Calculated properties

formula & space group & case & functional & remark & result \\
\hline
cubic V₆RuPd & No. 200 & neutral vanadium-on-Ru antisite defect, simulation box of 32 atoms & HSE06 & - & N(E) within ~0.4 eV of E_F 0.597 states/eV per atom \\
cubic Nb₃Ir & No. 223 & Zr substituting for Ir, 1 out of 8 & HSE06 & doubtful & substitutional energy 3.32 eV \\